compound	space group	case	method	remark	result
Sc3CuSi2	Pnma	-	DFT (r2SCAN)	-	Sc-3d N(EF) per eV per Sc atom 0.86; Cu-3d N(EF) per eV per Cu atom 0.11; Si-3p N(EF) per eV per Si atom 0.17
zinc manganese iodide (Zn₂MnI₆)	C2/m	-	r2SCAN+U+rVV10	-	magnetic moment 0.0 μ_B/atom
VPd₄Pt₄ intermetallic	I4/mmm	-	DFT (r2SCAN)	-	theoretical E_gap with SO coupling 0.00 eV
sodium palladium neptunium sulfide (Na₂Pd₂NpS₄)	C2/m	-	DFT (r2SCAN)	-	Fermi-level density of states g(EF) in the presence of SOC 0.33 per eV per atom
K2SbF5	P21/c	121Sb Mössbauer spectrum	DFT (r2SCAN)	-	Sb Mössbauer isomer shift with respect to InSb -4.89 mm/s; eQV_zz(Sb) 13.11 mm/s; principal EFG component Vzz at the Sb site -29.9 ×10²¹ V/m²; electric field gradient asymmetry η at the antimony nucleus 0.11
thallium cerium zirconium selenide (Tl₃Ce₂ZrSe₆)	C2/m	-	r2SCAN+rVV10	-	formation energy relative to the convex hull 52 meV/atom; cohesive energy per atom 4.57 eV per atom; calculated density 6.93 g/cm3; formation energy with SOC -1.367 eV per atom
NiIr₂ intermetallic	Cmcm	-	DFT (r2SCAN)	-	principal EFG component Vzz at the Ni site 2.85 ×10²¹ V/m²; electric field gradient asymmetry η at the nickel nucleus 0.48; magnitude of the Ni quadrupole coupling constant 11.2 MHz; highest nuclear quadrupole resonance frequency of nickel 5.79 MHz
C₁₉H₁₆N₄O	Cc	-	r2SCAN+rVV10	-	electron effective mass m* 22.00 m_0
barium magnesium rhenium oxide (Ba₃MgRe₂O₉)	P3̄m1	-	hybrid DFT (HSE06)	-	maximum absolute site-projected moment within Re spheres 0.79 Bohr magnetons; maximum absolute site-projected moment within O spheres 0.12 Bohr magnetons
silver palladium telluride (AgPd₂Te₂)	C2/m	-	DFT (r2SCAN)	-	interband ε2 at 0.5 eV 43; interband ε2 at 0.75 eV 45; interband ε2 at 1 eV 29; interband ε2 at 1.25 eV 22; interband ε2 at 1.5 eV 12; interband ε2 at 2 eV 5.9
Sc₃CoPd intermetallic	Fmmm	-	DFT (r2SCAN)	-	mean Sc Bader volume 12.5 Å^3; mean Co Bader volume 25.4 Å^3; mean Pd Bader volume 29.3 Å^3
Pd₈Zn₂In intermetallic	C2/m	-	DFT (r2SCAN)	-	occupation n_4d per Pd atom 9.4; band center ε_4d − EF of occupied Pd states -2.59 eV; occupation n_3d per Zn atom 10; band center ε_3d − EF of occupied Zn states -7.08 eV; occupation n_5s per In atom 1.1; band center ε_5s − EF of occupied In states -6.30 eV
Rh3SBr7	P3m1	-	r2SCAN+rVV10 shifted to the HSE06 gap	-	zero-frequency electronic refractive index 2.68; clamped-ion dielectric permittivity ε(∞) 7.18; 589 nm refractive index 3.15; static electronic birefringence 0.257; 589 nm birefringence 0.317; photon energy hν at the 1 per micron onset of direct absorption 2.23 eV
La6SeS5	C2/m	-	r2SCAN+rVV10	-	formation enthalpy -2.4 eV per atom
scandium zinc carbide (Sc₃Zn₃C)	Fd3̄m	-	DFT (r2SCAN)	-	Sc–C nearest-neighbor distance 2.30 angstrom; nearest-neighbour spacing d(Zn–Zn) 2.59 angstrom
rubidium manganese plutonium chloride (RbMn₂PuCl₈)	R32	-	r2SCAN+U+rVV10	-	absolute local spin moment on Mn including SOC 4.26 Bohr magnetons; absolute local spin moment on Pu including SOC 4.60 Bohr magnetons; net spin magnetisation including spin-orbit coupling 14.87 μB per formula unit
FePt₂ intermetallic	I4₁/amd	-	DFT (r2SCAN)	-	nearest-neighbour spacing d(Pt–Pt) 2.69 angstrom; Fe–Pt nearest-neighbor distance 2.70 angstrom
C₂H₇N₄SBr	P1̄	-	hybrid DFT (HSE06)	-	theoretical E_gap 4.2 eV
scandium palladium indium germanide (Sc₃PdIn₃Ge₂)	P6̄2m	-	DFT (r2SCAN)	-	theoretical E_gap 0.0 eV
iron diboride	P6₃/mmc	-	DFT (r2SCAN)	metallic, and in good metals electrons carry most of the heat	bulk-to-shear modulus ratio 1.38; compressional wave velocity 9.57 km/s; S-wave velocity VS 5.80 km/s; mean sound velocity vm 6.41 km/s; θD 972 K; κL,min 3.1 W/(m K)
Sr₁₂Ca₆Mg intermetallic	R3̄	-	DFT (r2SCAN)	-	volume 51 Å^3/atom
Au₁₃Al₅ intermetallic	C2/m	-	DFT (r2SCAN)	-	mean Au Bader volume 20.8 Å^3; mean Al Bader volume 6.6 Å^3
lanthanum iron platinum germanide (La₂FePt₃Ge₄)	P4̄m2	-	DFT (r2SCAN)	-	mean La Bader volume 21.1 Å^3; mean Fe Bader volume 14.3 Å^3; mean Pt Bader volume 23.3 Å^3; mean Ge Bader volume 16.6 Å^3
SrCaSi	Pnma	-	DFT (r2SCAN)	-	average Bader charge of Sr 1.30 e; average Bader charge of Ca 1.29 e; average Bader charge of Si -2.59 e
TeS₇Br₂	Pnma	-	r2SCAN+rVV10 shifted to the HSE06 gap	-	zero-frequency electronic refractive index 2.43; clamped-ion dielectric permittivity ε(∞) 5.91; 589 nm refractive index 2.65; static electronic birefringence 0.339; 589 nm birefringence 0.430; νd 7.3
magnesium tungsten molybdenum oxide (Mg₂WMoO₆)	P2₁/c	-	r2SCAN+U	-	occupation n_5d per W atom 3.3; barycentre of the filled part of the W 5d band referenced to the valence band edge Ev -5.21 eV; occupation n_4d per Mo atom 4.1; barycentre of the filled part of the Mo 4d band referenced to the valence band edge Ev -3.35 eV; occupation n_2p per O atom 5.1; barycentre of the filled part of the O 2p band referenced to the valence band edge Ev -4.50 eV
YCu₁₂ intermetallic	I4/mmm	-	DFT (r2SCAN)	-	bare intraband plasma frequency ħω_p 5.17 eV; minimum unscreened ħω_p over polarizations 4.16 eV; lowest plasmon frequency 11.29 eV; −Re(ε)/Im(ε) at a wavelength of 633 nm 0.90; αs (opaque sample) 26 %; visible light transmission (VLT) through a 10 nm film 31 %
BaYbZn₂Sn₂ intermetallic	P3̄m1	-	DFT (r2SCAN)	-	interband ε2 averaged over 800–2500 nm 17
Sc₈NSe₄S₃	R3̄m	-	DFT (r2SCAN)	-	interband ε2 at 0.5 eV 55; interband ε2 at 0.75 eV 26; interband ε2 at 1 eV 22; interband ε2 at 1.25 eV 16; interband ε2 at 1.5 eV 13; interband ε2 at 2 eV 7.0
sodium mercury zinc fluoride (Na₂HgZnF₈)	P1̄	-	DFT (r2SCAN)	-	hole mass 3° off [11̄0] 5.1 m_0
silver copper chloride (AgCu₂Cl₆)	P1̄	-	r2SCAN+rVV10	-	C24 0.0 GPa; C25 -3.2 GPa; C26 1.3 GPa; C34 5.9 GPa; C35 3.3 GPa; C36 -1.9 GPa
strontium rhodium germanide (SrRhGe₂)	Cmcm	-	DFT (r2SCAN)	-	C11 126 GPa; C12 52.4 GPa; C13 54.6 GPa; C22 153 GPa; C23 87.1 GPa; C33 112 GPa